DFT results

| crystal | method | remark | result |
|---|---|---|---|
| amorphous Si68Li21Y11 oxide | r2SCAN+rVV10 | a learned potential made the glass; this method failed its lab check; its conductivities tend to be low | Allen-Feldman thermal conductivity at 600 K 1.04 W m⁻¹ K⁻¹ |
| non-crystalline 57SiO2–29HfO2–14PbO (mol%) | r2SCAN+rVV10 | a learned potential made the glass; this method failed its lab check; its conductivities tend to be low | Allen-Feldman thermal conductivity at 600 K 0.632 W m⁻¹ K⁻¹ |
| non-crystalline Sb23As7Ge7Te63 | r2SCAN+rVV10 | a learned potential made the glass; this method failed its lab check; its conductivities tend to be low | Allen-Feldman thermal conductivity at 600 K 0.151 W m⁻¹ K⁻¹ |
| amorphous Al75Mg25 oxynitride with 10% N | r2SCAN+rVV10 | a learned potential made the glass; this method failed its lab check; its conductivities tend to be low | Allen-Feldman thermal conductivity at 600 K 1.87 W m⁻¹ K⁻¹ |
| amorphous Sb36Ge28Se36 | r2SCAN+rVV10 | a learned potential made the glass; this method failed its lab check; its conductivities tend to be low | Allen-Feldman thermal conductivity at 600 K 0.164 W m⁻¹ K⁻¹ |
| amorphous Ga46In35Sn19 oxide | r2SCAN+rVV10 | a learned potential made the glass; this method failed its lab check; its conductivities tend to be low | Allen-Feldman thermal conductivity at 600 K 0.894 W m⁻¹ K⁻¹ |
| amorphous Si51P26Y23 oxide | r2SCAN+rVV10 | a learned potential made the glass; this method failed its lab check; its conductivities tend to be low | Allen-Feldman thermal conductivity at 100 K 0.378 W m⁻¹ K⁻¹; Allen-Feldman thermal conductivity at 150 K 0.502 W m⁻¹ K⁻¹; Allen-Feldman thermal conductivity at 200 K 0.585 W m⁻¹ K⁻¹; Allen-Feldman thermal conductivity at 250 K 0.644 W m⁻¹ K⁻¹; Allen-Feldman thermal conductivity at 400 K 0.753 W m⁻¹ K⁻¹; Allen-Feldman thermal conductivity at 500 K 0.794 W m⁻¹ K⁻¹ |
| non-crystalline 67HfO2–27TiO2–6ZnO (mol%) | r2SCAN+rVV10 | a learned potential made the glass; this method failed its lab check; its conductivities tend to be low | Allen-Feldman thermal conductivity at 100 K 0.399 W m⁻¹ K⁻¹; Allen-Feldman thermal conductivity at 150 K 0.560 W m⁻¹ K⁻¹; Allen-Feldman thermal conductivity at 200 K 0.684 W m⁻¹ K⁻¹; Allen-Feldman thermal conductivity at 250 K 0.776 W m⁻¹ K⁻¹; Allen-Feldman thermal conductivity at 400 K 0.928 W m⁻¹ K⁻¹; Allen-Feldman thermal conductivity at 500 K 0.976 W m⁻¹ K⁻¹ |
| non-crystalline Ge34Se51Te15 | r2SCAN+rVV10 | a learned potential made the glass; this method failed its lab check; its conductivities tend to be low | Allen-Feldman thermal conductivity at 600 K 0.149 W m⁻¹ K⁻¹ |
| non-crystalline 85Ta2O5–15La2O3 (mol%) | r2SCAN+rVV10 | a learned potential made the glass; this method failed its lab check; its conductivities tend to be low | Allen-Feldman thermal conductivity at 600 K 0.756 W m⁻¹ K⁻¹ |
| non-crystalline 48.4SnO2–13.7Ga2O3–27.3ZnO–10.6Al2O3 (mol%) | r2SCAN+rVV10 | a learned potential made the glass; this method failed its lab check; its conductivities tend to be low | Allen-Feldman thermal conductivity at 100 K 0.434 W m⁻¹ K⁻¹; Allen-Feldman thermal conductivity at 150 K 0.588 W m⁻¹ K⁻¹; Allen-Feldman thermal conductivity at 200 K 0.695 W m⁻¹ K⁻¹; Allen-Feldman thermal conductivity at 250 K 0.772 W m⁻¹ K⁻¹; Allen-Feldman thermal conductivity at 400 K 0.894 W m⁻¹ K⁻¹; Allen-Feldman thermal conductivity at 500 K 0.932 W m⁻¹ K⁻¹ |
| non-crystalline 76SnO2–24SiO2 (mol%) | r2SCAN+rVV10 | a learned potential made the glass; this method failed its lab check; its conductivities tend to be low | Allen-Feldman thermal conductivity at 100 K 0.378 W m⁻¹ K⁻¹; Allen-Feldman thermal conductivity at 150 K 0.495 W m⁻¹ K⁻¹; Allen-Feldman thermal conductivity at 200 K 0.574 W m⁻¹ K⁻¹; Allen-Feldman thermal conductivity at 250 K 0.629 W m⁻¹ K⁻¹; Allen-Feldman thermal conductivity at 400 K 0.717 W m⁻¹ K⁻¹; Allen-Feldman thermal conductivity at 500 K 0.744 W m⁻¹ K⁻¹ |
| amorphous Si81H7N7C5 at 2.258 g/cm³ | r2SCAN+rVV10 | a learned potential made the glass; this method failed its lab check; its conductivities tend to be low | Allen-Feldman thermal conductivity at 100 K 0.403 W m⁻¹ K⁻¹; Allen-Feldman thermal conductivity at 150 K 0.533 W m⁻¹ K⁻¹; Allen-Feldman thermal conductivity at 200 K 0.609 W m⁻¹ K⁻¹; Allen-Feldman thermal conductivity at 250 K 0.654 W m⁻¹ K⁻¹; Allen-Feldman thermal conductivity at 400 K 0.713 W m⁻¹ K⁻¹; Allen-Feldman thermal conductivity at 500 K 0.729 W m⁻¹ K⁻¹ |
| non-crystalline Ge28Si24As8Se40 | r2SCAN+rVV10 | a learned potential made the glass; this method failed its lab check; its conductivities tend to be low | Allen-Feldman thermal conductivity at 100 K 0.177 W m⁻¹ K⁻¹; Allen-Feldman thermal conductivity at 150 K 0.193 W m⁻¹ K⁻¹; Allen-Feldman thermal conductivity at 200 K 0.200 W m⁻¹ K⁻¹; Allen-Feldman thermal conductivity at 250 K 0.204 W m⁻¹ K⁻¹; Allen-Feldman thermal conductivity at 400 K 0.209 W m⁻¹ K⁻¹; Allen-Feldman thermal conductivity at 500 K 0.210 W m⁻¹ K⁻¹ |
| non-crystalline 59Ta2O5–41Al2O3 (mol%) | r2SCAN+rVV10 | a learned potential made the glass; this method failed its lab check; its conductivities tend to be low | Allen-Feldman thermal conductivity at 100 K 0.343 W m⁻¹ K⁻¹; Allen-Feldman thermal conductivity at 150 K 0.482 W m⁻¹ K⁻¹; Allen-Feldman thermal conductivity at 200 K 0.585 W m⁻¹ K⁻¹; Allen-Feldman thermal conductivity at 250 K 0.663 W m⁻¹ K⁻¹; Allen-Feldman thermal conductivity at 400 K 0.801 W m⁻¹ K⁻¹; Allen-Feldman thermal conductivity at 500 K 0.848 W m⁻¹ K⁻¹ |
| non-crystalline 77SnO2–13ZnO–10WO3 (mol%) | r2SCAN+rVV10 | a learned potential made the glass; this method failed its lab check; its conductivities tend to be low | Allen-Feldman thermal conductivity at 600 K 0.833 W m⁻¹ K⁻¹ |